Crystal	Symmetry	Method	Remark	ΔEf [eV atom⁻¹]
ScNi3B2	P6/mmm	DFT (PBEsol)	-	-0.5
PdCu4Ag2In2	C2/m	PET-OMat-S (machine-learned potential)	-	0.0
La2NiSi3	#189	MS-PBEl	doubtful: it includes the strain energy of another functional's geometry	-0.6
Zr5Al2Ge3	#166	MS1	doubtful: it includes the strain energy of another functional's geometry	-0.5